## fergusonite yttrium niobate [C2/c, #15], Mn substituting for Nb, 1 out of 4
HSE06 results
ΔE$_{sub}$: 6.5 eV

## L12 Ni$_3$Ge, Bi substituting for Ge, 1 out of 8
BEEF-vdW results
ΔE$_{sub}$: 1.9 eV

## pyrite-type palladium diselenide, Nb substituting for Pd, 1 out of 8
SCAN results
remark: doubtful: it includes the strain energy of another functional's geometry
ΔE$_{sub}$: -0.7 eV

## chalcopyrite copper gallium telluride, Mn substituting for Ga, 1 out of 10
r2SCAN+rVV10 results
ΔE$_{sub}$: 0.1 eV

## A15 PtMo$_3$, Mn substituting for Mo, 1 out of 24
HSE06 results
remark: doubtful
ΔE$_{sub}$: 0.0 eV

## Al$_2$GaInO$_6$ [R3m, #160], Si substituting for In, 1 out of 4
r2SCAN+rVV10 results
remark: doubtful
ΔE$_{sub}$: -0.8 eV

## rock-salt cadmium sulfide, Sc substituting for Cd, 1 out of 16
r2SCAN results
remark: doubtful
ΔE$_{sub}$: -3.0 eV

## SnNiZr$_4$ [P4/mcc, #124], Cd substituting for Sn, 1 out of 4
PBEsol results
ΔE$_{sub}$: 1.3 eV

## BiAgSrSe$_3$ [P2$_1$/m, #11], Sb substituting for Bi, 1 out of 4
mBEEF results
remark: doubtful: it includes the strain energy of another functional's geometry
ΔE$_{sub}$: 0.4 eV

## Zn$_5$CdSe$_6$ [Cm, #8], P substituting for Se (site 1 of 6), 1 out of 18
HSE06 results
remark: doubtful: it includes the strain energy of another functional's geometry
ΔE$_{sub}$: 2.6 eV

## AlInO$_3$ [R3, #146], Si substituting for Al (site 2 of 2), 1 out of 8
PBEsol results
ΔE$_{sub}$: 1.8 eV

## FeTi2O5 [P-1], S substituting for O (next to 2 Fe and 2 Ti), 1 in 20
BEEF-vdW results
remark: doubtful: it includes the strain energy of another functional's geometry
ΔE$_{sub}$: 3.3 eV

## Pt$_2$CaO$_4$ [P4$_2$/mmc, #131], Cu substituting for Pt, 1 out of 8
PBEsol results
ΔE$_{sub}$: 0.2 eV

## In$_4$N$_2$PAs [P3m1, #156], Te substituting for P, 1 out of 4
LDA results
remark: doubtful: it includes the strain energy of another functional's geometry
ΔE$_{sub}$: 0.6 eV

## Cs$_3$TeO$_3$F$_3$ [R3, #146], N substituting for O, 1 out of 9
SevenNet-l3i5 (machine-learned potential) results
ΔE$_{sub}$: 4.8 eV

## Co$_8$RhS$_8$ [I4/mmm, #139], Fe substituting for Co, 1 out of 16
SevenNet-0 (machine-learned potential) results
ΔE$_{sub}$: 0.1 eV